Computed values

Task: estimate the PET-OMat-S (machine-learned potential) result for Mn2CoZn (space group P4mm) (-1.5% biaxial strain in the (100) plane).
Answer: elastic strain energy 1.276 meV atom⁻¹ and average in-plane normal stress (+ tensile, − compressive) -2.007 GPa

Q: What does r2SCAN give for MgYScHfO6 (space group No. 146) ((0001) in-plane biaxial strain of -3.6%)?
A: The elastic strain energy is 36.33 meV atom⁻¹ and the average in-plane normal stress (+ tensile, − compressive) is -13.66 GPa.

Task: estimate the LDA result for Al2BP2As (space group No. 156) ((0001) in-plane biaxial strain of -0.5%).
Answer: elastic strain energy 0.584 meV atom⁻¹ and average in-plane normal stress (+ tensile, − compressive) -1.024 GPa

Task: estimate the PET-OMat-S (machine-learned potential) result for TiIr7 (space group No. 225) ((001) in-plane biaxial strain of +1%).
Answer: elastic strain energy 4.708 meV atom⁻¹ and average in-plane normal stress (+ tensile, − compressive) 5.111 GPa

Task: estimate the rigid-ion Morse (force field) result for NiAs-type BaO (space group P63/mmc) (+1% biaxial strain in the (10-10) plane).
Answer: elastic strain energy 1.273 meV atom⁻¹ and average in-plane normal stress (+ tensile, − compressive) 0.968 GPa

Q: What does LDA give for MgWS4 (space group No. 13) ((100) in-plane biaxial strain of -4.5%)?
A: The elastic strain energy is 25.64 meV atom⁻¹ and the average in-plane normal stress (+ tensile, − compressive) is -4.594 GPa.

Task: estimate the r2SCAN result for K2HfH6 (space group P-62m) (+1% biaxial strain in the (0001) plane).
Answer: elastic strain energy 0.722 meV atom⁻¹ and average in-plane normal stress (+ tensile, − compressive) 0.906 GPa

Task: estimate the MACE-MPA-0 (machine-learned potential) result for Ga2O3 (space group No. 60) (biaxially strained by +1% in the (010) plane, cell otherwise fixed).
Answer: elastic strain energy 2.688 meV atom⁻¹ and average in-plane normal stress (+ tensile, − compressive) 4.315 GPa

Q: What does r2SCAN give for ordered In0.25Ga0.75As (space group No. 25) (biaxially strained by +1% in the (010) plane, cell otherwise fixed)?
A: The elastic strain energy is 2.442 meV atom⁻¹ and the average in-plane normal stress (+ tensile, − compressive) is 1.587 GPa.

Q: What does r2SCAN+rVV10 give for BaCu2GeSe4 (space group No. 23) ((001) in-plane biaxial strain of -1.5%)?
A: The elastic strain energy is 2.809 meV atom⁻¹ and the average in-plane normal stress (+ tensile, − compressive) is -1.185 GPa.

Task: estimate the r2SCAN+SOC result for InAl2NAs2 (space group Imm2) (-2.25% biaxial strain in the (100) plane).
Answer: elastic strain energy 12.05 meV atom⁻¹ and average in-plane normal stress (+ tensile, − compressive) -4.404 GPa

Task: estimate the r2SCAN result for Ti2Ge5C7 (space group No. 160) ((0001) in-plane biaxial strain of -1.2%).
Answer: elastic strain energy 4.847 meV atom⁻¹ and average in-plane normal stress (+ tensile, − compressive) -5.378 GPa

Q: What does GFN1-xTB (tight binding) give for Ga2Al3P4As (space group Imm2) (+2.4% biaxial strain in the (010) plane)?
A: The elastic strain energy is 10.24 meV atom⁻¹ and the average in-plane normal stress (+ tensile, − compressive) is 3.070 GPa.

Q: What does rMS-RPBEl give for TeO3 (space group R-3c) (+1.6% biaxial strain in the (10-10) plane, other dimensions held)?
A: The elastic strain energy is 4.892 meV atom⁻¹ and the average in-plane normal stress (+ tensile, − compressive) is 4.405 GPa.

Task: estimate the SCAN+rVV10 result for Li3SbS4 (space group No. 215) ((001) in-plane biaxial strain of +0.5%).
Answer: elastic strain energy 0.066 meV atom⁻¹ and average in-plane normal stress (+ tensile, − compressive) 0.253 GPa

Q: What does SevenNet-0 (machine-learned potential) give for Pb3Sn3Se2Te4 (space group No. 12) ((010) in-plane biaxial strain of -3%)?
A: The elastic strain energy is 13.10 meV atom⁻¹ and the average in-plane normal stress (+ tensile, − compressive) is -2.213 GPa.